Calculated properties

| Formula | Space group | Case | Theory | Remark | Change in work of separation per S solute atom vs. the undoped crystal, without surface relaxation [eV] | Maximum traction under rigid separation (estimated at the r2SCAN peak-traction opening) [GPa] | Relative change in peak traction compared with the pure crystal, estimated at the r2SCAN peak opening [%] |
|---|---|---|---|---|---|---|---|
| Mo (molybdenum) | #229 | cleavage fracture on a (110) plane decorated with S_Mo substitutional defects, Γ_S = 3.56 nm⁻² (1 per 4 primitive 2D cells), cell charge q = 0, cleaved between atomic planes spaced by 2.23 Å | RPBE on rescaled r²SCAN geometries | not checked against measurements | -2.07 | 27.4 | -22.2 |
| Al | Fm-3m | cleavage through a sheet of S on Al sites in the (111) plane, 3.63 S per nm² or 1 per 4 primitive cells of the plane, neutral cell, cut between atomic planes 2.30 Å apart | r²SCAN+rVV10 on r²SCAN geometries | not checked against measurements | -1.07 | 9.01 | -35.7 |
| Cu (copper) | #225 | cleavage fracture on a (111) plane decorated with S_Cu substitutional defects, Γ_S = 4.52 nm⁻² (1 per 4 primitive 2D cells), cell charge q = 0, cleaved between atomic planes spaced by 2.06 Å | RPBE on rescaled r²SCAN geometries | not checked against measurements | -1.14 | 12.2 | -29.9 |